Calculated properties

Formula; Symmetry; System; Method; Remark; Result
Dy2TeSe2; Immm; temperature: 300, mass of: Dy, mass: 45.0; Boltzmann equation in r2SCAN, with Dy's mass set to 45; -; "r2SCAN Boltzmann-transport lattice thermal conductivity κ_lat at 300 K, averaged over x, y and z, with the mass of one element artificially changed 6.40 W/m·K; maximum directional κL at 300 K from the r2SCAN phonon Boltzmann transport equation with one element's mass modified 7.49 W/m·K; r2SCAN BTE phonon thermal conductivity κph in the direction of poorest heat conduction at 300 K, with one element assigned a different mass 4.31 W/m·K; ratio of maximum to minimum directional lattice thermal conductivity at 300 K from the Boltzmann transport equation with r2SCAN and an altered atomic mass for one element 1.74; direction-averaged κL at 300 K without isotope scattering (r2SCAN phonon BTE, modified atomic mass for one element) 6.51 W/m·K; mean relative phonon linewidth at 300 K (BTE, r2SCAN, one element's mass changed) 2.39 %"
CuInSiS4; I-4; temperature: 300, mass of: Cu, mass: 300.0; Boltzmann equation in r2SCAN, with Cu's mass set to 300; -; "r2SCAN Boltzmann-transport lattice thermal conductivity κ_lat at 300 K, averaged over x, y and z, with the mass of one element artificially changed 3.18 W/m·K; maximum directional κL at 300 K from the r2SCAN phonon Boltzmann transport equation with one element's mass modified 3.54 W/m·K; r2SCAN BTE phonon thermal conductivity κph in the direction of poorest heat conduction at 300 K, with one element assigned a different mass 3.00 W/m·K; ratio of maximum to minimum directional lattice thermal conductivity at 300 K from the Boltzmann transport equation with r2SCAN and an altered atomic mass for one element 1.18; direction-averaged κL at 300 K without isotope scattering (r2SCAN phonon BTE, modified atomic mass for one element) 3.21 W/m·K; mean relative phonon linewidth at 300 K (BTE, r2SCAN, one element's mass changed) 2.03 %"
Sr3Co(CN)3; P63/m; temperature: 300, mass of: Sr, mass: 137.3; Boltzmann equation in r2SCAN, with Sr's mass set to 137.3; -; "r2SCAN Boltzmann-transport lattice thermal conductivity κ_lat at 300 K, averaged over x, y and z, with the mass of one element artificially changed 2.09 W/m·K; maximum directional κL at 300 K from the r2SCAN phonon Boltzmann transport equation with one element's mass modified 3.11 W/m·K; r2SCAN BTE phonon thermal conductivity κph in the direction of poorest heat conduction at 300 K, with one element assigned a different mass 1.59 W/m·K; ratio of maximum to minimum directional lattice thermal conductivity at 300 K from the Boltzmann transport equation with r2SCAN and an altered atomic mass for one element 1.96; direction-averaged κL at 300 K without isotope scattering (r2SCAN phonon BTE, modified atomic mass for one element) 2.10 W/m·K; mean relative phonon linewidth at 300 K (BTE, r2SCAN, one element's mass changed) 3.50 %"
V8O; P42/mnm; temperature: 300, mass of: O, mass: 157.0; Boltzmann equation in r2SCAN, with O's mass set to 157; "without scattering by electrons; metallic, and in good metals electrons carry most of the heat; the lattice part leaves out scattering by electrons, so may be too high"; "r2SCAN Boltzmann-transport lattice thermal conductivity κ_lat at 300 K, averaged over x, y and z, with the mass of one element artificially changed 18.43 W/m·K; maximum directional κL at 300 K from the r2SCAN phonon Boltzmann transport equation with one element's mass modified 27.23 W/m·K; r2SCAN BTE phonon thermal conductivity κph in the direction of poorest heat conduction at 300 K, with one element assigned a different mass 14.03 W/m·K; ratio of maximum to minimum directional lattice thermal conductivity at 300 K from the Boltzmann transport equation with r2SCAN and an altered atomic mass for one element 1.94; direction-averaged κL at 300 K without isotope scattering (r2SCAN phonon BTE, modified atomic mass for one element) 18.46 W/m·K; r2SCAN phonon thermal conductivity in the a direction at 300 K from Boltzmann transport theory with one element's mass artificially altered 14.03 W/m·K"